Calculated properties

hexagonal CeNi₄Zn(202̄1) surface [P6̄m2] by r²SCAN → specific surface energy 1.7 J/m2
hexagonal Hg₇Cd₄ [P6̄m2] by r2SCAN+rVV10 → calculated density 11.93 g cm⁻³, E_hull (compound itself excluded from the hull) 18 meV/atom, cohesive energy 0.95 eV per atom, DOS(E_F) 0.27 per eV per atom